Relaxed structures from a DFT study of Mg on Si's site next to interstitial Na in SiO2 (P3221)

They can include metastable forms, forms that only their symmetry keeps from distorting, and reference structures, such as a clean host or a free molecule. Many lattices were held, and may come from another functional. Learned potentials proposed many of the starting structures, and made any amorphous part.

A supercell with the defect (1 Mg, 1 Na, 96 O and 47 Si atoms, charge -1), relaxed in r2SCAN:
145
Lattice="-12.2981 4.2602 0 -2.4596 -12.7805 0 7.3788 4.2602 10.8321" pbc="T T T"
Si -13.326 -6.21 0.017
Si -8.491 -6.233 0.013
Si -11.047 -2.027 0.013
Si -1.26 -2.013 0.044
O -11.749 -5.99 0.418
O -4.614 -10.525 0.493
O -7.016 -5.944 0.613
O -12.078 2.471 0.644
O -7.16 2.484 0.645
O -2.139 -5.91 0.665
O -9.599 -1.763 0.671
O -4.672 -1.734 0.68
Na -3.495 -8.761 0.961
O -4.584 -6.697 1.107
O -7.127 -2.506 1.121
O -9.614 1.692 1.131
O -4.694 1.678 1.068
O -9.419 -6.733 1.239
O -2.259 -2.571 1.188
O -12.048 -2.545 1.18
O -1.804 -10.895 1.295
Si -10.947 -6.491 1.731
Si -6.059 -6.52 1.777
Si -1.193 -6.511 1.848
Si -8.565 -2.268 1.807
Si -3.711 -2.326 1.85
Si -11.054 1.999 1.795
Si -6.104 1.962 1.757
Mg -1.075 1.587 1.947
O -6.568 -7.949 2.315
O -4.262 -3.772 2.344
O -11.501 -7.862 2.38
O -1.854 -7.857 2.431
O -9.058 -3.662 2.444
O -6.638 0.598 2.44
O 0.733 -3.631 2.477
O -1.647 -0.056 2.55
O -10.973 -5.37 2.907
O 1.386 -1.122 2.923
O -5.989 3.093 2.91
O -6.025 -5.511 3.037
O -1.08 -5.43 3.037
O -8.476 -1.171 2.99
O -3.671 -9.64 3.093
O -3.762 -1.388 3.166
Si -7.474 -8.56 3.517
Si -9.991 4.305 3.537
Si -10.013 -4.275 3.596
Si -5.116 -4.304 3.612
Si -7.536 -0.021 3.626
Si -2.716 -8.55 3.678
Si -0.163 -4.258 3.658
Si -2.697 -0.249 3.688
O -8.379 -7.396 4.176
O -6.062 -3.153 4.23
O -3.555 1.061 4.171
O 1.367 1.158 4.225
O -3.553 -7.324 4.342
O -10.909 -3.112 4.263
O -1.115 -3.135 4.309
O -8.479 1.115 4.277
O -9.083 -4.933 4.744
O -4.067 3.605 4.666
O -9.043 3.661 4.692
O -1.641 -9.078 4.787
O 0.809 -4.864 4.799
O -4.147 -4.826 4.796
O -6.58 -0.641 4.778
O -1.964 -0.745 5.066
Si -3.568 2.206 5.303
Si -8.511 -6.31 5.36
Si 1.319 -6.258 5.433
Si -6.06 -2.037 5.407
Si -8.544 2.295 5.382
Si 1.313 2.289 5.376
Si -3.616 -6.196 5.473
Si -1.221 -2.081 5.531
O -7.079 -6.034 6.048
O -2.132 2.432 6.004
O -7.076 2.534 6.01
O 2.8 2.504 5.973
O -2.151 -5.942 6.096
O -4.593 -1.863 6.055
O -9.525 -1.767 6.087
O 0.259 -1.77 6.1
O -4.599 1.798 6.496
O -7.063 5.918 6.496
O 0.299 -6.755 6.581
O -7.065 -2.516 6.582
O 2.756 -2.425 6.572
O 0.339 1.776 6.572
O -4.614 -6.668 6.661
O -2.128 -2.712 6.714
Si -6.044 2.042 7.15
Si 3.784 1.969 7.131
Si -1.152 -6.496 7.237
Si -3.608 -2.344 7.249
Si 1.297 -2.25 7.237
Si -1.14 1.985 7.191
Si -6.101 -6.486 7.255
Si -8.508 -2.25 7.252
O 3.194 0.605 7.764
O -6.547 0.655 7.81
O -1.698 -7.883 7.85
O 3.266 -7.873 7.925
O -4.165 -3.704 7.898
O 0.824 -3.646 7.889
O -1.65 0.624 7.89
O -4.145 4.909 7.909
O -3.527 -1.156 8.346
O -6.012 3.141 8.336
O -1.107 3.133 8.335
O 3.88 3.074 8.293
O -6.12 -5.362 8.414
O -1.077 -5.392 8.409
O 3.888 -5.339 8.365
O 1.352 -1.135 8.413
Si 2.257 -8.527 9.013
Si -7.443 0.042 8.995
Si -2.615 -0.011 9.022
Si 2.285 0.052 8.974
Si -5.11 4.277 9.044
Si -0.191 4.282 8.999
Si -0.122 -4.267 9.055
Si -5.153 -4.241 9.055
O 1.2 -7.438 9.545
O -6.023 -3.018 9.614
O 1.375 1.206 9.628
O -1.143 5.424 9.625
O -1.043 -3.105 9.697
O 3.927 -3.074 9.704
O -3.568 1.126 9.668
O -6.078 5.389 9.694
O 3.274 -0.522 10.125
O -4.254 -4.883 10.237
O 0.798 -4.911 10.2
O -1.679 -0.612 10.196
O -6.535 -0.547 10.196
O -4.204 3.615 10.211
O 5.581 3.612 10.217
O 0.724 3.673 10.188
Si 1.305 -6.36 10.778
Si 3.811 -1.867 10.793
Si 1.272 2.297 10.823
Si -1.232 6.507 10.826
